Calculated properties

- AuNiLa2 (#11): r²SCAN occupation n_5d per La atom 2.3, mean energy of the filled lanthanum 5d states measured from the Fermi level -1.98 eV, occupation n_4f per La atom 0.2, mean energy of the filled lanthanum 4f states measured from the Fermi level -1.74 eV, occupation n_3d per Ni atom 8.9, mean energy of the filled nickel 3d states measured from the Fermi level -1.74 eV
- TiAg3CsSe4 (#215): r²SCAN+rVV10 shifted to the HSE06 gap n_∞ 2.31, electronic dielectric constant 5.33, real refractive index (589 nm) 2.50, threshold energy for direct absorption of 1 per micrometer 2.94 eV, calculated absorption edge offset above E_g 0.83 eV, threshold energy for direct absorption of 10 per micrometer 3.10 eV
- PtNi6V (#187): r²SCAN+SOC MAE density -2.71 MJ/m³, magnetic anisotropy energy (MAE) -1.5 meV per magnetic atom, spin magnetization 0.08 T
- In3Cu2Sr2 (#12): r²SCAN width of the photon-energy range with hyperbolic dispersion 0.00 eV, mean imaginary part of the interband dielectric function from 800 to 2500 nm 33
- IrLi2Cl6 (#58): r²SCAN Ir–Cl nearest-neighbor distance 2.32 angstrom, Li–Cl nearest-neighbor distance 2.50 angstrom
- MgSrBaP2 (#36): r²SCAN+rVV10 elastic modulus c11 98.8 GPa, elastic modulus c12 31.7 GPa, elastic modulus c13 26.0 GPa, elastic modulus c22 81.7 GPa, elastic modulus c23 31.8 GPa, elastic modulus c33 59.0 GPa
- SrRhPtGa2 (I-4m2): r²SCAN R at λ = 450 nm 50 %, R at λ = 550 nm 59 %, R at λ = 633 nm 58 %, R at λ = 650 nm 56 %
- Zr2Pd3Zn2 (C2/m): r²SCAN PDOS(E_F) of zirconium 4d orbitals per eV per atom of Zr 1.05, PDOS(E_F) of palladium 4d orbitals per eV per atom of Pd 0.18, PDOS(E_F) of zinc 3d orbitals per eV per atom of Zn 0.012